We ran transition-state theory on r2SCAN+rVV10 on the reaction C-H* + RuO4 → C-(RuO4·H)* at a full inhibitor layer of butylphosphonic acid (bound by BuPO3H2 + OH* → PC4H10O3* + H2O; 0.7 per nm²) on methylated amorphous SiO2 with 2.8 Si-CH3/nm² and 1.4 OH/nm² (model of SiOCH) (lateral cell area 1.45 nm², under 10 Pa of gas) (remark: not checked against measurements; one patch of a glass that a learned potential made; the slab may have a lower form; with estimated vibrations) and found that its log10 of the prefactor of the reaction from the adsorbed state in s⁻¹ (250 °C) is 11.9 and its log10 of the rate constant of the reaction from the adsorbed state in s⁻¹ (250 °C) is 0.4.